| Formula | System | Functional | Remark | Infrared intensity I_⊥ (per cell, field perpendicular to the surface plane) [km/mol] |
|---|---|---|---|---|
| (101) surface of α-cristobalite SiO2 with 4.9 Q³ silanols/nm² | band of the Hf-Cl stretch of Cl bonded to Hf (mixed with the torsion of OH bonded to Si; one mode per cell) at the reacting site after the step O-HfCl3* + O → O-HfOCl2* + Cl (earlier: HfCl4 binds at O-H and loses Cl as HCl), cell area 1.6 nm² | r2SCAN+rVV10 | not checked against measurements; the product may have lower forms; less sure, as it couples to atoms that were held | 21 |